## NiRh2YB (space group P4/mmm, tetragonal), under uniaxial strain of +2% in the [100] direction
PET-MAD-S 1.6 (machine-learned potential) results
remark: without LO-TO splitting
top optical phonon: 541 cm⁻¹